Calculated properties

Crystal, System, Functional, Remark, Median energy of its other sites above the most stable [eV]
added nitrogen atom in amorphous Ir₄₅Ta₅₅, mean across supercells, r2SCAN on a learned potential's geometries, "a learned potential made the glass; too high, as those sites weren't relaxed in DFT", 2.77